| Crystal | System | Theory | Remark | Core-level Si 2p3/2 binding energy (from the vacuum level of the adsorbate-free surface, calibrated to one measured line) [eV] | Core-level Si 2p3/2 binding-energy shift (relative to the substrate's own line) [eV] |
|---|---|---|---|---|---|
| Si(100)-(2×1) slab with one NH2 at the same end of every dimer in a row and one H at the opposite end | surface Si atom (bonded to H and 2 Si, and to F of the adsorbate; 1.6 Å below the adsorbate-free surface's top heavy atom) beside reacted XeF2 (split into Xe (with no bond to the surface) and 2 × F (on Si)), adsorbed at a surface density of 0.85 × 10¹⁴ per cm² | HSE06 ΔSCF on r²SCAN+rVV10 geometries | its lab check passed, but had no case like this; other products may be lower | 104.79 | 1.43 |